According to r²SCAN+rVV10, a C atom (bonded to 3 C and Y; one of 3 alike) of intact adsorbed Y(MeCp)3 on α-cristobalite SiO2(101) with 4.9 Q³ silanols/nm² (adsorption density 0.61 nm⁻²) has a shortest C–C bond of 1.41 Å, a maximum bond distance r_max(C–C) of 1.50 Å, a d_C-Y of 2.77 Å and a height above the topmost non-hydrogen atom of the adsorbate-free surface of 3.3 Å.